According to hybrid DFT (HSE06), Nb2Cr in I4/mcm (remark: without LO-TO splitting) has an ω_max(Γ) of 215 1/cm.
At the AM05 level, WRu2Ni in P4/mmm (remark: without LO-TO splitting) shows an ω_max(Γ) of 237 1/cm.
At the DFT (PBEsol) level, Cu3Au-type VPt3 (+1% uniaxial strain along [111]) (remark: without LO-TO splitting) shows an ω_max(Γ) of 187 1/cm.
At the GFN1-xTB (tight binding) level, B2NP in Pmc21 (remark: without LO-TO splitting) shows an ω_max(Γ) of 922 1/cm.
At the PET-OMat-S+D3(BJ) (machine-learned potential) level, Li2InGaSe4 in I-4 (remark: without LO-TO splitting) shows an ω_max(Γ) of 383 1/cm.
According to hybrid DFT (HSE06), CuPdAg4 in C2/m (remark: without LO-TO splitting) has an ω_max(Γ) of 186 1/cm.
At the HSE12s level, PdNiIn2 in Fm-3m (remark: without LO-TO splitting) shows an ω_max(Γ) of 156 1/cm.
At the DFT (PBEsol) level, Ti5Pd in Cmmm (+1% uniaxial strain along [100]) (remark: without LO-TO splitting) shows an ω_max(Γ) of 273 1/cm.
According to DFT (r2SCAN), Nb2CrFe in Fm-3m (remark: without LO-TO splitting) has an ω_max(Γ) of 275 1/cm.
According to MACE-MPA-0 (machine-learned potential), FeCu4S4 in I-42m (+2% uniaxial strain along [001]) (remark: without LO-TO splitting) has an ω_max(Γ) of 331 1/cm.
According to DFT (r2SCAN), CoMo3 in Immm (+1% uniaxial strain along [001], other dimensions held) (remark: without LO-TO splitting) has an ω_max(Γ) of 249 1/cm.
According to DFT (PBEsol), MgAu2Al in Cm (remark: without LO-TO splitting) has an ω_max(Γ) of 312 1/cm.
At the DFT (r2SCAN) level, Pb7Sn3 in C2/m (remark: without LO-TO splitting) shows an ω_max(Γ) of 74 1/cm.
According to PET-MAD-S 1.6 (machine-learned potential), Mg4Rh2SnGe in P-6m2 (remark: without LO-TO splitting) has an ω_max(Γ) of 310 1/cm.
At the DFT (r2SCAN) level, Sn2Si7C in R3m (remark: without LO-TO splitting) shows an ω_max(Γ) of 723 1/cm.
At the PET-MAD-S 1.6 (machine-learned potential) level, CaLaIrCu in Amm2 (remark: without LO-TO splitting) shows an ω_max(Γ) of 183 1/cm.
At the hybrid DFT (HSE06) level, Ta4W in R-3m (-4.5% uniaxial strain along [11-20], other dimensions held) (remark: without LO-TO splitting) shows an ω_max(Γ) of 193 1/cm.
According to LDA+U, Mo2CrS2Se4 in P3m1 (remark: not the ground state; doubtful; without LO-TO splitting) has an ω_max(Γ) of 472 1/cm.
According to DFT (PBEsol), SrV2O6 in C2/m (on the lattice of BaV2O6) (remark: without LO-TO splitting) has an ω_max(Γ) of 966 1/cm.
According to DFT (PBEsol), Ag2HgSiS2Se2 in Fmm2 (remark: without LO-TO splitting) has an ω_max(Γ) of 465 1/cm.
At the HSE06+D3(BJ) level, SbS2 in C2/m (-1% biaxial strain in the (001) plane) (remark: without LO-TO splitting) shows an ω_max(Γ) of 518 1/cm.
According to SevenNet-l3i5 (machine-learned potential), BaFeSO6 in P312 (remark: without LO-TO splitting) has an ω_max(Γ) of 695 1/cm.
At the hybrid DFT (HSE06) level, TaAu in Cmme (at 20 GPa) (remark: without LO-TO splitting) shows an ω_max(Γ) of 218 1/cm.
According to DFT (r2SCAN), GaAl2N3 in P3m1 (at 4.5 GPa) (remark: without LO-TO splitting) has an ω_max(Γ) of 817 1/cm.